Randomly placed Si vacancies in NiSi in Pnma (6.2 per 100 lattice sites, or 12% of the Si sites) was studied in LDA on PBEsol geometries (remark: many defects may have changed form on relaxing; a cell changed shape, which a film might not allow), where its DOS at EF equals 0.32 states/(eV atom). A random distribution of Al on the Zr sublattice of ZrAl intermetallic in Cmcm, #63 (6.2 per 100 lattice sites, or 12% of the Zr sites) was studied in LDA on PBEsol geometries, where its DOS at EF equals 0.66 states/(eV atom). Within DFT (r2SCAN), an unsupported nanowire of diameter 0.63 nm with its axis along [100], made of zirconium mononitride (ZrN) in Fm3̄m, #225 (12 atoms per repeat, as Zr6N6) is found to have a DOS at EF of 0.352 states/(eV atom). Randomly placed Al atoms on Ru sites in RuAl in Pm-3m (2.8 per 100 lattice sites, or 6% of the Ru sites) was studied in DFT-PBEsol, where its DOS at EF equals 0.71 states/(eV atom). Within r2SCAN on PBEsol geometries, Si lattice sites left vacant at random in trichromium silicide (Cr₃Si) in Pm3̄n, #223 (6.2 per 100 lattice sites, or 25% of the Si sites) is found to have a DOS at EF of 0.61 states/(eV atom). Within LDA on PBEsol geometries, randomly placed Cu vacancies in CuAl in C2/m (6.0 per 100 lattice sites, or 12% of the Cu sites) is found to have a DOS at EF of 0.22 states/(eV atom). Chemical (antisite) disorder in niobium disilicide (NbSi₂) in P6₂22, #180 (long-range order parameter 0.90, where 1 is ordered and 0 random) was studied in LDA on PBEsol geometries, where its DOS at EF equals 0.38 states/(eV atom) and its energy per atom relative to the perfect crystal equals 0.130 eV atom⁻¹. Within r2SCAN on PBEsol geometries, Al lattice sites left vacant at random in titanium monoaluminide (TiAl) in P4/mmm, #123 (11.8 per 100 lattice sites, or 24% of the Al sites) (remark: the lattice partly rebuilt itself on relaxing; a cell changed shape, which a film might not allow) is found to have a DOS at EF of 0.86 states/(eV atom).